First-principles data

Ba2 Na1 P2 Rb1 (P-4m2) was studied in r2SCAN, where its formation energy per atom equals -0.9 eV atom⁻¹.
Within HSE06, Cr4Zn2CAs (P-3m1) (remark: doubtful: the cell isn't fully relaxed) is found to have a computed bandgap of 0.0 eV.
MgGeO3 (R3) (R3 order with 88% unlike pairs) was studied in SevenNet-0 (machine-learned potential), where its formation energy per atom equals -2.1 eV atom⁻¹. Experiment gives MgGeO3 (phase not stated) a formation enthalpy of -1208.3 kJ/mol (298 K).
Ge4 P4 Ru1 (P1) (ε_[100] = -2.25%, uniaxial) was studied in HSE06, where its computed smallest direct gap equals 1.829 eV, its strain energy equals 4.592 meV atom⁻¹ and its uniaxial stress (tension positive) equals -3.543 GPa.
Cd1 Mg1 Se1 Te1 (R3m) (biaxial ε∥ = -2%, (10-10) plane) was studied in PBEsol (remark: without LO-TO splitting), where its highest Γ-point phonon frequency equals 254 cm^-1.
Within PBEsol, Al2 As2 Ga3 N3 (Cm) is found to have a formation energy per atom of -0.5 eV atom⁻¹.
In2ZrCl6 (P-31m) (at 3 GPa) was studied in r²SCAN+rVV10, where its unit-cell parameter a equals 7.264 angstrom, its cell length c equals 5.328 angstrom, its ρ_calc equals 3.639 g/cm^3, its mean NN distance equals 2.581 angstrom, its min. Zr–1NN distance equals 2.468 angstrom and its longest Zr–neighbour distance in the first coordination sphere equals 2.468 angstrom.
Within PET-OMat-S (machine-learned potential), Cr4 In1 Ni1 Se8 (F-43m) is found to have a GH of 24.39 GPa, a Young's modulus (Voigt–Reuss–Hill average) of 65.18 GPa, an elastic stiffness c11 of 96.74 GPa, an elastic stiffness c12 of 51.12 GPa, an elastic stiffness c44 of 25.50 GPa and a Poisson's ratio νH in the Hill approximation of 0.336.
Within HSE06, Al1 Rb1 S2 (P4_2/m) is found to have a computed smallest direct gap of 4.277 eV, a median optical excitation energy of 8.586 eV and a total-energy difference E − E_Immm of 4.49 meV atom⁻¹.
ordered Mg0.5Hg0.5S (P2_1/m) was studied in HLE16 (remark: doubtful), where its direction-averaged hole mass mh (harmonic mean) equals 0.830 m₀.
Within SevenNet-l3i5 (machine-learned potential), Cu8 Zr1 (I4/mmm) is found to have a lowest optical phonon frequency at Γ (imaginary shown as negative) of 84.92 cm^-1.
Zr4NiPt3Ge4 (Pm) was studied in r2SCAN, where its optical reflectivity at a wavelength of 589 nm equals 49.22 %, its refractive index at a wavelength of 589 nm equals 3.809, its extinction coefficient at 589 nm equals 2.622, its refractive index at a wavelength of 193 nm equals 1.982 and its extinction coefficient at 193 nm equals 2.173.
Within OFR2, Cr1 In1 Pt6 (P4/mmm) is found to have a total magnetic moment per atom of 0.3 μB/atom.
Within PBEsol, Co8 Mo3 Ti1 (P3m1) is found to have a computed bandgap of 0.0 eV.
Within r2SCAN, In2Al4As5Bi (P3m1) (-0.75% biaxial strain in the (0001) plane) is found to have a strain energy of 1.344 meV atom⁻¹ and an average in-plane stress (σxx + σyy)/2 (tensile > 0) of -1.097 GPa.
Cr2 Nb1 O8 V1 (P2/m) was studied in PBEsol, where its avg. NN distance at the Cr site (6 neighbors) equals 1.934 angstrom.
Within revPBE0, Al4 As6 B1 Ga1 (P3m1) is found to have a computed bandgap of 1.6 eV.
Within rVV10, Ir3 Mo1 (P6_3/mmc) (ε_[1-100] = +3%, uniaxial) is found to have a density of electronic states g(E) within roughly 0.2 eV on either side of the Fermi level of 0.636 states/eV per atom.
Ag3 F7 Sn1 (R3m) was studied in r2SCAN, where its ρ_calc equals 6.248 g/cm^3, its mean NN distance equals 2.146 angstrom, its unit-cell parameter a equals 7.291 angstrom, its cell length c equals 9.963 angstrom and its avg. NN distance at the Sn site (7 neighbors) equals 2.045 angstrom.
Be3 Hg2 S1 Se4 (R3m) was studied in PET-MAD-S 1.6 (machine-learned potential), where its lowest optical phonon frequency at Γ (imaginary shown as negative) equals 14.76 cm^-1.
Within BEEF-vdW, Co3 Pd1 (P-6m2) is found to have a computed bandgap of 0.0 eV.
Within rVV10, C1 O2 (P4_2/mnm) (1 GPa) (remark: doubtful: two programs disagree under rVV10) is found to have a direction-averaged hole mass mh (harmonic mean) of 2.618 m₀.
Within PBEsol, Mn1 Ni4 Pd4 (I4/mmm) is found to have a density of electronic states g(E) within roughly 0.2 eV on either side of the Fermi level of 1.166 states/eV per atom, an electron spin polarization in an energy window around EF of -32.55 % and a maximum local spin moment of 3.333 μ_B.
Ca1 Cu6 Si2 (P4/mmm) was studied in HSE06, where its density of electronic states g(E) within roughly 0.2 eV on either side of the Fermi level equals 0.230 states/eV per atom.